When Cu$_{2}$Mn$_{3}$O$_{8}$ (#12) is calculated with r2SCAN+U (remark: without LO-TO splitting), the highest-frequency Γ mode without LO–TO splitting is 689 1/cm.
We ran r2SCAN+U on double perovskite Lu$_{2}$MnNiO$_{6}$ (remark: without LO-TO splitting) and found that its highest-frequency Γ mode without LO–TO splitting is 647 1/cm.